DFT results

We ran DFT (PBEsol) on LuMn6Se8 (#225) (uniaxial strain ∥ [111]: +2%, transverse dimensions constant) (remark: not the ground state) and found that its net magnetic moment is 1.72 μB per atom.

We ran TASK on ordered In0.25Al0.75Se (#186) and found that its mean electron effective mass is 0.57 electron masses.

When Sn4GeSiC2 (Pm) (at 8 GPa) is calculated with TM, the density of states within about 0.2 eV of the Fermi level is 0.237 states/eV per atom.

When La5Pb2O12 (#12) is calculated with r²SCAN+rVV10, the formation energy is -2.78 eV per atom.